Task: estimate the dielectric-dependent r2SCAN hybrid on r2SCAN geometries result for S substituting for N at an a-type threading edge dislocation (TED) in gallium nitride (GaN) [P63mc] (Burgers vector 1/3⟨11-20⟩, line along [0001], glide plane (1-100), core structure: 5/7 ring, one defect per 10.4 Å of line) (remark: the same calculation in r2SCAN missed its lab check in Si).
Answer: binding energy to the dislocation (positive if they attract, charge +1) 1.77 eV

Task: estimate the ωB97M-V//ωB97X-D3(BJ) result for the gas-phase dissociation Co(CO)2(NO)(N2)⁺ → Co(CO)2(NO) + N2⁺ (remark: not checked against measurements; spin-contaminated).
Answer: dissociation energy at 0 K 9.13 eV

Task: estimate the transition-state theory on rev-vdW-DF2//r2SCAN+rVV10 result for the reaction HfCp(NMe2)3 → Hf(C5H5)(NMe2)2* + NMe2* (HfCp(NMe2)3 = (cyclopentadienyl)tris(dimethylamido)hafnium) on bare TiN(100) slab (1.16 nm² cell, gas at 10 Pa) (remark: this method missed its lab check on sticking probabilities; a higher saddle may lie on the way; crowded by its periodic images).
Answer: Arrhenius activation energy of the reaction from the adsorbed state (250 °C) 0.87 eV, log10 of the rate constant of the reaction from the adsorbed state in s⁻¹ (250 °C) 4.3, log10 of the reverse rate constant in s⁻¹ (250 °C) 2.6 and log10 of the forward rate per site in s⁻¹, ignoring the reverse reaction (250 °C) -0.1

Task: estimate the RPBE//rev-vdW-DF2 result for the decomposition of adsorbed MoOI4 to adsorbed MoOI3 and adsorbed I on the silicon-terminated (10-11) face of hexagonal MoSi2 (remark: the saddle has no imaginary mode on a rigid slab; the saddle is mainly another motion than the bond's breaking; further bonds break past the saddle).
Answer: activation barrier from the adsorbed reactant 0.16 eV and energy of the transition state relative to the gas-phase reactant -1.66 eV

Q: What does RPBE//rev-vdW-DF2 give for the bond scission of adsorbed CH3CCH that gives CH3CC* and H* on iridium (111)?
A: The activation barrier from the adsorbed reactant is 1.23 eV and the energy of the transition state relative to the gas-phase reactant is -0.86 eV.

Q: What does r2SCAN+rVV10 give for monoclinic (P21/c) ZrO2 with S on 3.12% of the anion sites (stress-free, Zr32O62S2 cell)?
A: The effective coordination number of Zr is 6.6, the mean bond length of Zr is 2.152 Å, the effective coordination number of O is 3.4, the mean bond length of O is 2.149 Å, the effective coordination number of S is 3.6 and the mean bond length of S is 2.536 Å.

Q: What does LAK on r2SCAN geometries give for a Ga atom (neighbours O at 1.85, 1.86, 1.90 and 1.92 Å; H at 2.06 Å; nearest metal Ga at 3.00 Å; 2.06 Å from the defect) at an O vacancy holding two H (charge +1; as two H on metals; the missing O was bonded to 1 In and 3 Ga; nearest metals Ga at 2.1 Å, Ga at 2.3 Å, In at 2.3 Å, Ga at 2.9 Å and In at 3.6 Å) in amorphous In-Ga oxide (In:Ga = 1:5) (remark: a learned potential made the glass; the structure isn't a minimum in HSE06; this form is never the stable one in HSE06)?
A: The net s spin on the atom (in its PAW sphere) is -0.007 electrons, the net p spin on the atom (in its PAW sphere) is 0.002 electrons and the net d spin on the atom (in its PAW sphere) is 0.016 electrons.

Q: What does r2SCAN+rVV10 give for wurtzite AlN with Lu on 8.33% of the cation sites ((0001) film at 0% biaxial strain, one quasi-random Al44Lu4N48 cell, single domain) (remark: not checked against measurements)?
A: The piezoelectric constant e33 is 1.71 C/m², the piezoelectric constant e31 is -0.65 C/m², the piezoelectric constant e15 is -0.31 C/m² and the piezoelectric constant e31,f of a clamped film is -1.26 C/m².

Task: estimate the HSE06 result for TaFeP [Pnma] (r2SCAN structure, axes b < a < c).
Answer: ballistic conductance per area (across the (001) plane) 0.193 ×10¹⁵ S/m², ballistic conductance per area (across the (100) plane) 0.162 ×10¹⁵ S/m², ballistic conductance per area (across the (010) plane) 0.232 ×10¹⁵ S/m², ballistic conductance per area (across the (110) plane) 0.212 ×10¹⁵ S/m², ballistic conductance per area (across the (101) plane) 0.184 ×10¹⁵ S/m² and ballistic conductance per area (across the (011) plane) 0.226 ×10¹⁵ S/m²

Task: estimate the PBEsol result for niobium on a lattice site (Nb_C) in diamond (carbon) (charge -1, 2 unpaired electrons) (remark: from a small supercell, whose images affect the defect strongly).
Answer: distance from Nb to C (the 4 nearest C) 1.89 Å and stretching force constant between Nb and C (the 4 nearest C) 29.9 eV/Å²

Task: estimate the RPBE//r2SCAN+rVV10 result for the etch step (*Si)2(*SiI)SiI + I(g) → (*Si)2SiI2 + *SiI• (I• breaking the Si-Si dimer bond) on Si(100)-(2×1), with one I on each dimer atom (1.18 nm² cell) (remark: not checked against measurements; a ligand bridges two atoms, which the equation doesn't show; includes the strain of a crowded layer; its electronic state is in doubt; without the halogen atom's spin-orbit coupling).
Answer: reaction energy (from the separated reactants to the product) 1.90 eV

Q: What does PBEsol (partly with r2SCAN force constants) + T-matrix give for boron at an interstitial site (B_i) in β-silicon nitride (charge +1) (remark: not checked against measurements; the defect's scattering is probably a little low; a weak resonance can come from the cell's size; this method makes the pure crystal's conductivity far too high)?
A: The resonant phonon-scattering frequency is 4.2 THz.

Task: estimate the transition-state theory with Eckart tunneling on PW6B95-D3(BJ)//ωB97X-D3(BJ) result for the gas-phase oxidative addition Pt(CH2CHCH2)2 + HI → PtH(CH2CHCH2)2I (remark: the same calculation in ωB97M-V missed its lab check on rates; may be far slower at low pressure).
Answer: log10 of the rate constant in cm³ molecule⁻¹ s⁻¹ (100 °C, high-pressure limit) -17.2, log10 of the rate constant in cm³ molecule⁻¹ s⁻¹ (200 °C, high-pressure limit) -16.4, log10 of the rate constant in cm³ molecule⁻¹ s⁻¹ (300 °C, high-pressure limit) -15.8 and log10 of the rate constant in cm³ molecule⁻¹ s⁻¹ (400 °C, high-pressure limit) -15.4

Q: What does LC-ωPBE-D3(BJ)/SMD//B3LYP-D4 with no outer waters give for the aqueous conversion of [Al(OH)2(H2O)3]⁺ (trigonal bipyramidal, singlet) to [Al(OH)2(H2O)4]⁺ (octahedral, singlet) (balanced by liquid water) (remark: not checked against measurements)?
A: The standard Gibbs energy change at 25 °C is 6.1 kJ/mol.

Task: estimate the r2SCAN result for the Σ9 (221)[1-10] symmetric tilt grain boundary in bcc Fe (remark: r2SCAN probably overstates its magnetism).
Answer: shortest Fe-Fe distance 2.32 Å

Task: estimate the RPBE//r2SCAN+rVV10 result for the reaction SiCl4(g) + H* → SiCl3* + HCl(g) (exchange with a surface group; the two bonds swap partners) at a surface Ge atom next to Si on H/Si(001)-(2×1) (2.36 nm² cell) (remark: not checked against measurements).
Answer: adsorption energy before reaction (negative if bound) 0.25 eV and reaction energy (from the separated reactants to the separated products) 0.73 eV

Q: What does r2SCAN + T-matrix and Boltzmann transport give for a rhenium substitutional on aluminum (Re_Al) in 2H-aluminum nitride (neutral, averaged over directions) (remark: this method missed its lab check)?
A: The threshold defect concentration (lowering the lattice thermal conductivity at 300 K by 10%) is 1.2e+18 cm⁻³ and the threshold defect concentration (lowering the lattice thermal conductivity at 300 K by 50%) is 2.8e+19 cm⁻³.

Q: What does r2SCAN give for a fluorine substitutional on arsenic (F_As) in zincblende gallium arsenide (charge 0) (remark: such values missed their lab check, which had only other elements; one k-point can split like atoms by about 0.3 eV)?
A: The initial-state Ga 2p binding-energy shift from the perfect crystal (mean over 2 atoms 2.2 Å from the defect's centre) is 0.59 eV, the initial-state Ga 2p binding-energy shift from the perfect crystal (mean over 2 atoms 2.5 Å from the defect's centre) is 0.30 eV, the initial-state Ga 2p binding-energy shift from the perfect crystal (mean over 2 atoms 4.2 Å from the defect's centre) is -0.01 eV and the initial-state Ga 2p binding-energy shift from the perfect crystal (mean over 2 atoms 5.3 Å from the defect's centre) is -0.19 eV.

Q: What does harmonic transition-state theory on optB88-vdW//rev-vdW-DF2 give for the reaction NbCp(CO)4* → NbCp(CO)3* + CO* on Si-terminated NbSi2(10-12) (remark: the same calculation in rev-vdW-DF2 missed its lab check on barriers)?
A: The log10 of the forward rate constant in s⁻¹ (200 °C) is 9.7, the log10 of the forward rate constant in s⁻¹ (300 °C) is 10.3, the log10 of the forward rate constant in s⁻¹ (400 °C) is 10.7 and the log10 of the reaction probability per collision from the gas (300 °C) is 0.0.

Q: What does a collision-limit estimate on PBE0-D3(BJ) give for the gas-phase reaction ReBr5 → ReBr4 + Br (remark: not checked against measurements; a ground state's spin is unsure)?
A: The log10 of an upper bound on the high-pressure rate constant in s⁻¹ (200 °C) is -4.9, the log10 of an upper bound on the high-pressure rate constant in s⁻¹ (300 °C) is -1.0 and the log10 of an upper bound on the high-pressure rate constant in s⁻¹ (400 °C) is 1.6.

Q: What does RPBE//rev-vdW-DF2 give for the elementary step Mo(OH)Cl3* + * → MoCl3* + OH* on Mo(110) (remark: the path may rise further; only an estimate, as no saddle converged; further bonds break past the saddle; the top lies below the separated reactants or products)?
A: The activation barrier from the adsorbed reactant is 0.15 eV.

Q: What does PBE0-D3(BJ) give for the gas-phase reaction Zr(OMe)4(thf) → Zr(OMe)4 + THF (thf: tetrahydrofuran) (remark: not checked against measurements)?
A: The bond dissociation enthalpy at 298 K is 43.7 kJ/mol and the reaction entropy at 298 K and 1 bar is 160 J/(mol K).

Task: estimate the binary-encounter-Bethe (BEB) theory on Hartree-Fock orbitals with an ωB97M-V threshold result for gaseous Al(NMe2)3 (name: tris(dimethylamido)aluminium) (remark: not checked against measurements).
Answer: total electron-impact ionization cross section at 8 eV 0.0306 Å², total electron-impact ionization cross section at 10 eV 0.887 Å², total electron-impact ionization cross section at 12 eV 1.92 Å², total electron-impact ionization cross section at 15 eV 4.01 Å², total electron-impact ionization cross section at 20 eV 9.46 Å² and total electron-impact ionization cross section at 30 eV 17.8 Å²

Q: What does HSE06 on r2SCAN+rVV10 geometries give for t-phase Hf0.5Zr0.5O2 (space group P42/nmc) with 18.8 cation% Si (stress-free, one quasi-random Hf13Zr13Si6O64 cell) (remark: the same calculation in r2SCAN+rVV10 missed its lab check; the monoclinic phase is strongly distorted; the tetragonal cell is distorted, and is tetragonal only on average)?
A: The energy relative to the monoclinic phase is -17.2 meV per formula unit.